1. Nb3Au (Pm-3n): OFR2 DOS near E_F (about ±0.4 eV) 1.182 states/eV per atom
2. tetragonal Zn₃Ag₄ (I4/mmm): DFT-r2SCAN (remark: doubtful: it relaxed to a cell whose proportions differ from the given one's by over 8%; without LO-TO splitting) top zone-centre optical mode 170 cm^-1
3. monoclinic thallium(I) trithiocarbonate (C2/c): mBEEF calculated bandgap energy 2.11 eV
4. rhombohedral Cu₁₃TiSc₁₂O₂₆ (R3̄): r²SCAN+D3(BJ)-ATM maximum spin magnetic moment on a single atom 0.705 μB
5. cubic barium stannate, substitutional Se impurity at the Sn site (SeSn), 1 in 8: DFT-PBEsol substitution energy E_sub 3.37 eV
6. Nb3WAl2C2 (P3m1), neutral N interstitial, 32-atom cell: DFT-r2SCAN largest atomic shift in the host crystal 0.113 Å
7. ZrCoSi3 (Cmmm), (100) surface, 5.7 Å film: DFT (LDA) calculated bandgap energy 0.00 eV
8. monoclinic ordered Zr₀.₅Ti₀.₅Te₂ (P2/m), substitutional Sc impurity at the Zr site (ScZr), 1 in 4: rVV10 substitution energy E_sub -0.44 eV
9. tetragonal GaZn₂Rh₄Ti (P4/mmm): DFT-r2SCAN a 4.236 Å, c 6.048 Å
10. rhombohedral AgUBa₃S₆ (R3̄c), substitutional Ta impurity at the U site (TaU), 1 in 4: DFT-r2SCAN (remark: doubtful) calculated largest spacing between adjacent energy levels near the Fermi level 1.369 eV
11. cubic lutetium fluoride (Pm3̄m), neutral vacant Lu site (VLu), 32-atom cell: DFT-PBEsol total spin moment m_s of the cell 3 μB, maximum spin magnetic moment on a single atom 0.445 μB
12. trigonal Ga₂Fe₂S₅ (P3̄m1): DFT (LDA) (remark: not the ground state) net spin moment 0.79 Bohr magnetons per atom